According to r²SCAN+SOC, Hf2IrSi2 (C2/m) has a DOS within ~0.4 eV of EF of 0.335 states/eV per atom.

At the PBEsol+D3(BJ) level, an orthorhombic tellurium dioxide(010) slab (Fdd2, No. 43) (10.6 Å film) shows an ionization potential of 5.31 eV.

At the r2SCAN level, v(V)^{0} in hexagonal V2WB6 (P6/mmm, No. 191) (27-atom cell) shows a mean outward relaxation of the nearest neighbours around the defect of -0.044 Å and a maximum atomic displacement in the host lattice of 0.060 Å.

At the PBEsol level, a neutral Mo-on-W antisite (site 1 of 2) in W4MoSi10 (Immm) (30-atom cell) shows a DOS within ~0.4 eV of EF of 0.124 states/eV per atom.

According to HSE06, a rhombohedral NaGdSe2(11-20) slab (R-3m, No. 166) (4.1 Å film) has an E_vac − E_CBM of 2.51 eV.

At the mBEEF level, a monoclinic Ti2NbPd8(100) slab (C2/m, No. 12) (13.2 Å film) (remark: doubtful: it includes the strain energy of another functional's geometry) shows a surface formation energy of 1.98 J m⁻².

At the LDA level, a tetragonal CsTl2NbTe4(001) slab (I-42m, No. 121) (18.0 Å film) shows an E_vac − E_CBM of 3.88 eV.

At the r²SCAN+SOC level, a rhombohedral Mg2LaZn2Sn2(11-20) slab (R-3m, No. 166) (7.0 Å film) shows an electron work function of 3.73 eV.